Compound, Case, Functional, Remark, Result
"hydroxylated monoclinic HfO2(-111), with 2.3 terminal OH and 2.3 bridging OH per nm²", "C atom (bonded to O and Co, and to O of the surface) of intact adsorbed CoCp(CO)2, coverage 0.76 per nm²", PBEsol ΔSCF on r²SCAN+rVV10 geometries, "its lab check passed, but had no case like this; a bond of the surface opens; less sure, as electrons probably drifted into a level that the hole pulls down", "core-level C 1s binding energy (from the vacuum level of the adsorbate-free surface, calibrated to one measured line) 292.37 eV"
gaseous hexafluoroacetylacetone (enol) (Hhfac), "C atom (bonded to O and 2 C; C-O 1.23 Å, C-C 1.43 to 1.54 Å), isolated molecule", PBEsol ΔSCF on r²SCAN+rVV10 geometries, -, "core-level C 1s binding energy (from the vacuum level, calibrated to one measured line) 294.36 eV; core-level C 1s binding-energy shift (relative to C bonded to 4 H in gaseous CH4) 3.52 eV"
Cl–Si(100)(2×1) with one Si–Cl bond per dimer atom, "C atom (in C4H10Ga; bonded to 2 H, C and Ga; one of 2 alike) of reacted GaEt3 (split into C4H10ClGa (with Cl from the slab, with no bond to the surface) and C2H5 (on Si)), adsorbate coverage of 0.85 per nm²", PBEsol ΔSCF on r²SCAN+rVV10 geometries, "its lab check passed, but had no case like this; other products may be lower", "core-level C 1s binding energy (from the vacuum level of the adsorbate-free surface, calibrated to one measured line) 288.92 eV"
(101) facet of SiO2 in the α-cristobalite phase capped with 4.9 F per nm², "C atom (bonded to H, N and C; one of 2 alike) of intact adsorbed pyridine, adsorbate coverage of 0.61 per nm²", PBEsol ΔSCF on r²SCAN+rVV10 geometries, "its lab check passed, but had no case like this", "core-level C 1s binding energy (from the vacuum level of the adsorbate-free surface, calibrated to one measured line) 292.40 eV"
bare amorphous InGaZnO4 substrate, "C atom (in C5H5Mg; bonded to H and 2 C) of reacted MgCp2 (split into C5H5Mg (on O and Zn) and C5H5 (on In)), adsorbate coverage of 0.86 per nm²", HSE06 ΔSCF on r²SCAN+rVV10 geometries, "its lab check passed, but had no case like this; one small patch, and a learned potential made the glass; other products may be lower", "core-level C 1s binding energy (from the vacuum level of the adsorbate-free surface, calibrated to one measured line) 289.97 eV"
bare Mo(110), "C atom (bonded to 2 H, C and Ru, and to Mo of the surface) of intact adsorbed RuCpEt(CO)2, coverage 0.89 per nm²", RPBE ΔSCF on r²SCAN+rVV10 geometries, "its lab check passed, but had no case like this", "core-level C 1s binding energy (from the Fermi level, calibrated to one measured line) 284.07 eV"
gaseous trifluoroacetic acid (CF3COOH), "C atom (bonded to 2 O and C), molecule in vacuo", HSE06 ΔSCF on r²SCAN+rVV10 geometries, -, "core-level C 1s binding energy (from the vacuum level, calibrated to one measured line) 296.65 eV; core-level C 1s binding-energy shift (relative to C bonded to 4 H in gaseous CH4) 5.81 eV"
clean RuAl(110), "C atom (bonded to H, 2 C and Co; one of 6 alike) of intact adsorbed CoCp2, adsorbate coverage of 1.00 per nm²", RPBE ΔSCF on r²SCAN+rVV10 geometries, "its lab check passed, but had no case like this; partly dissociated, with a bond stretched by over 18%; at best metastable, as a reacted form is lower", "core-level C 1s binding energy (from the Fermi level, calibrated to one measured line) 284.39 eV"
gaseous tris(methylcyclopentadienyl)yttrium (Y(MeCp)3), "C atom (bonded to H, 2 C and Y; C-C 1.41 to 1.42 Å, C-Y 2.65 Å; one of 6 alike), isolated molecule", HSE06 ΔSCF on r²SCAN+rVV10 geometries, "its lab check passed, but lacked some of these elements", "core-level C 1s binding energy (from the vacuum level, calibrated to one measured line) 289.48 eV; core-level C 1s binding-energy shift (relative to C bonded to 4 H in gaseous CH4) -1.36 eV"
clean Ru(0001) surface, "C atom (in CH3; bonded to 3 H, and to 3 Ru of the surface; one of 2 alike) of reacted InMe3 (split into CH3In (on Ru) and 2 × CH3 (on Ru)), adsorbate coverage of 0.99 per nm²", PBEsol ΔSCF on r²SCAN+rVV10 geometries, "its lab check passed, but had no case like this; other products may be lower", "core-level C 1s binding energy (from the Fermi level, calibrated to one measured line) 284.28 eV"
gaseous trimethoxo(pentamethylcyclopentadienyl)titanium (Ti(C5Me5)(OMe)3), "C atom (bonded to 3 H and O; one of 3 alike), molecule in vacuo", HSE06 ΔSCF on r²SCAN+rVV10 geometries, -, "core-level C 1s binding energy (from the vacuum level, calibrated to one measured line) 291.47 eV; core-level C 1s binding-energy shift (relative to C bonded to 4 H in gaseous CH4) 0.63 eV"
gaseous triethylborane (BEt3), "C atom (bonded to 3 H and C; one of 3 alike), molecule in vacuo", RPBE ΔSCF on r²SCAN+rVV10 geometries, -, "core-level C 1s binding energy (from the vacuum level, calibrated to one measured line) 290.28 eV; core-level C 1s binding-energy shift (relative to C bonded to 4 H in gaseous CH4) -0.56 eV"
"gaseous tricarbonyl(1,3-cyclohexadiene)ruthenium (Ru(chd)(CO)3)", "C atom (bonded to H, 2 C and Ru; C-C 1.43 to 1.51 Å, C-Ru 2.22 Å; one of 2 alike), molecule in vacuo", r²SCAN ΔSCF on r²SCAN+rVV10 geometries, "its lab check passed, but lacked some of these elements", "core-level C 1s binding energy (from the vacuum level, calibrated to one measured line) 290.13 eV; core-level C 1s binding-energy shift (relative to C bonded to 4 H in gaseous CH4) -0.71 eV; initial-state part of the C 1s shift (relative to C bonded to 4 H in gaseous CH4) 1.25 eV; final-state (screening) part of the C 1s shift (relative to C bonded to 4 H in gaseous CH4) -1.96 eV"
gaseous hexane, "C atom (bonded to 2 H and 2 C; the higher in binding energy of 2 such; one of 2 alike), isolated molecule", HSE06 ΔSCF on r²SCAN+rVV10 geometries, -, "core-level C 1s binding energy (from the vacuum level, calibrated to one measured line) 290.43 eV; core-level C 1s binding-energy shift (relative to C bonded to 4 H in gaseous CH4) -0.41 eV"
(0001)-oriented α-Al2O3 with its surface hydroxylated to 15.3 bridging OH per nm², "C atom (in C3H9Si; bonded to 3 H and Si; one of 3 alike) of the adsorbed product of the step O-H* + SiMe3Cl → O-SiMe3* + HCl, adsorbate coverage of 0.73 per nm²", r²SCAN ΔSCF on r²SCAN+rVV10 geometries, "its lab check passed, but had no case like this; the product may have lower forms", "core-level C 1s binding energy (from the vacuum level of the adsorbate-free surface, calibrated to one measured line) 288.36 eV"
β-Si3N4 (0001) with surface densities of 6.0 nm⁻² for NH2 and 6.0 nm⁻² for NH, "C atom (in C12H30HfN3; bonded to 2 H, N and C; one of 6 alike) of the adsorbed product of the step N-H* + Hf(NEt2)4 → N-Hf(NEt2)3* + HNEt2, adsorbate coverage of 0.67 per nm²", HSE06 ΔSCF on r²SCAN+rVV10 geometries, "its lab check passed, but had no case like this; the product may have lower forms", "core-level C 1s binding energy (from the vacuum level of the adsorbate-free surface, calibrated to one measured line) 289.43 eV"